crystal; system; theory; remark; ratio of free-electron concentration to dopant concentration
GaAs (F-43m) with Ge on 6.25% of the Ga sites (1.4×10²¹ cm⁻³); periodic array of neutral dopants, at the undoped r2SCAN lattice, no spin-orbit coupling; LAK on r²SCAN geometries; not checked against measurements; 1
hexagonal ZnO (P63mc) in which Ga substitutes for 2.08% of the Zn (dopant concentration 8.8×10²⁰ cm⁻³); neutral dopants in a periodic supercell, undoped r2SCAN lattice parameters, without SOC; TASK on r²SCAN geometries; not checked against measurements; 1